First-principles data

r²SCAN-D4//ωB97X-D3(BJ) gives the abstraction reaction HfF$_4$ + CH$_3$ → HfF$_3$ + CH$_3$F in the gas phase (remark: the same calculation in ωB97M-V missed its lab check on activation energies; the saddle lies below the separated products; strong spin-orbit coupling is left out) an activation enthalpy at 298 K (from separated reactants, doublet path) of 190.5 kJ/mol.
r²SCAN-D4//PBE0-D3(BJ) predicts that the gas-phase reaction BMe3 + H2S → BMe2(SH) + CH4 (remark: not checked against measurements; the barrier from the reactants' complex may be much higher) has an activation enthalpy at 298 K (one step, from separated reactants) of 71.3 kJ/mol.
PBE0-D3(BJ) predicts that the gas-phase reaction Sn(NiPr2)4 → SnH(NiPr2)3 + iPrN=CMe2 (remark: not checked against measurements) has an activation enthalpy at 298 K (one step) of 235.3 kJ/mol and an activation entropy at 298 K and 1 bar (one step) of -2 J/(mol K).
ωB97M-V//ωB97X-D3(BJ) gives the gas-phase ligand exchange SiBr4 + BH3 → SiHBr3 + BH2Br (remark: not checked against measurements) an activation enthalpy at 298 K (from separated reactants, singlet path) of 56.6 kJ/mol.
r²SCAN-D4//ωB97X-D3(BJ) gives the gas-phase reaction Hf(CH3O)3Cp + cyclo[CH2SiH2CH2SiH2] → Hf(CH2SiH2CH2SiH2(cyclo[CHCHCHCHCH]))(CH3O)3 (second reactant: a molecular model of a carbosilane ring of two Si; surface modeled: a low-k organosilicate) (remark: not checked against measurements; another of the model's groups binds in the highest saddle, which may lie too low) an activation enthalpy at 298 K (from separated reactants, singlet path) of 165.5 kJ/mol.
ωB97M(2)//PBE0-D3(BJ) gives the gas-phase reaction Sn(iPr)(NMe2)3 + NH3 → Sn(NH2)(NMe2)3 + C3H8 (remark: not checked against measurements; the barrier from the reactants' complex may be much higher) an activation enthalpy at 298 K (one step, from separated reactants) of 171.4 kJ/mol.
ωB97M-V//PBE0-D3(BJ) gives the gas-phase reaction CrO2(OiPr)2 → CrO2(OH)(OiPr) + propene (remark: not checked against measurements) an activation enthalpy at 298 K (one step) of 216.5 kJ/mol, a Gibbs energy of activation at 298 K and 1 bar (one step) of 213 kJ/mol, a Gibbs energy of activation at 500 K and 1 bar (one step) of 211 kJ/mol and a Gibbs energy of activation at 700 K and 1 bar (one step) of 209 kJ/mol.
CCSD(T)//ωB97X-D3(BJ) predicts that the gas-phase reaction MoOCl4 + cyclo[OSiH2OSiH2] → MoO(OSiH2OSiH2Cl)Cl3 (second reactant: a molecular model of a siloxane ring of two Si; surface modeled: silica) (remark: not checked against measurements; its basis overbinds saddles with such heavy atoms, so the barrier is probably too low) has an activation enthalpy at 298 K (from separated reactants, singlet path) of -26.1 kJ/mol.
CCSD(T)//PBE0-D3(BJ) gives the gas-phase reaction ZnCl(NHEt) → ZnHCl + HN=CHMe (remark: not checked against measurements) an activation enthalpy at 298 K (one step) of 168.8 kJ/mol.
PW6B95-D3(BJ)//ωB97X-D3(BJ) predicts that the gas-phase reaction Ru(C2H5)Cp(CO) + SiF(OH)(OSiH3)2 → RuH(OSiF(OSiH3)2)(C2H5)Cp(CO) (second reactant: a molecular model of a silanol beside a fluoride; surface modeled: silica) (remark: not checked against measurements) has an activation enthalpy at 298 K (from separated reactants, singlet path) of 66.1 kJ/mol.
ωB97M(2)//PBE0-D3(BJ) predicts that the gas-phase reaction SeH(NEt2) → SeH(NHEt) + C2H4 (remark: not checked against measurements) has an activation enthalpy at 298 K (one step) of 281.7 kJ/mol.
PBE0-D3(BJ)//ωB97X-D3(BJ) gives the gas-phase addition RuOF4 + H2 → RuH(OH)F4 (remark: not checked against measurements; spin-contaminated) an activation enthalpy at 298 K (from separated reactants, singlet path) of 185.8 kJ/mol.
PBE0-D3(BJ) predicts that the gas-phase reaction ZnF2 + NH3 → ZnF(NH2) + HF (remark: not checked against measurements; the saddle lies below the separated products; the reactants first form a complex; the barrier from the reactants' complex may be much higher) has an activation enthalpy at 298 K (one step, from separated reactants) of -17.4 kJ/mol and an activation entropy at 298 K and 1 bar (one step, from separated reactants) of -129 J/(mol K).
PBE0-D3(BJ)//ωB97X-D3(BJ) predicts that the gas-phase reaction Hf(CH3)2Cp2 + SiH(NH2)3 → HfH(CH3)Cp2 + Si(CH3)(NH2)3 (second reactant: a molecular model of a hydride on nitride; surface modeled: silicon nitride) (remark: not checked against measurements) has an activation enthalpy at 298 K (from separated reactants, singlet path) of 63.4 kJ/mol.
PBE0-D3(BJ) predicts that the gas-phase reaction Sc(NMe2)3 → ScH(NMe2)2 + MeN=CH2 (remark: not checked against measurements; the saddle lies below the separated products) has an activation enthalpy at 298 K (one step) of 115.7 kJ/mol and an activation entropy at 298 K and 1 bar (one step) of 7 J/(mol K).
r²SCAN-D4//PBE0-D3(BJ) predicts that the gas-phase reaction ZrCp(OiPr)3 → ZrCp(OH)(OiPr)2 + propene (remark: not checked against measurements) has an activation enthalpy at 298 K (one step) of 241.6 kJ/mol.